Within r²SCAN, Ti on Ga's site at the Ga core of the 30° Shockley partial in gallium monoarsenide (GaAs) in F-43m, no. 216 (Burgers vector 1/6⟨112⟩, line along ⟨110⟩, glide plane (111), core structure: glide set, with its core atoms paired along the line, one defect per 16.0 Å of line) is found to have a d_min(Ti–X) in bulk, X = any neighboring atom, charge state 0 of 2.51 Å, a q_Löwdin(Ti), bulk, defect charge 0 of 0.92 e, a Hirshfeld-projected atomic moment of titanium in the bulk for defect charge 0 of 0.88 Bohr magnetons and a bulk defect relaxation volume (q = 0) of 5.9 Å3.